Task: estimate the r2SCAN meta-GGA result for c-BN (110) covered by Pt$_{2}$Ga$_{3}$.
Answer: areal energy density of the interface 3.73 J m⁻²

Q: What does r2SCAN+rVV10 with HSE06 band edges give for rhombohedral Ga2O3 (01-12) deposited on orthorhombic perovskite LaCrO3 (110)?
A: The valence-band offset (Ga$_{2}$O$_{3}$ minus LaCrO$_{3}$) is -1.35 eV and the conduction-band offset (Ga$_{2}$O$_{3}$ minus LaCrO$_{3}$) is -1.12 eV.